the reaction cyclo[C(CHCH2)CHCH(O)CHCHCH]* → cyclo[C(CCH2)CHCH(O)CHCHCH]* + H* on Mo(111) by optB88-vdW//rev-vdW-DF2 (remark: not checked against measurements) → reaction energy (each species adsorbed separately) 0.08 eV
elementary step CH₃C(C)CHCC* + * → CH₃C(C)CHC* + C* on Ru(0001) by optB88-vdW//rev-vdW-DF2 (remark: not checked against measurements) → reaction energy (each species adsorbed separately) -0.58 eV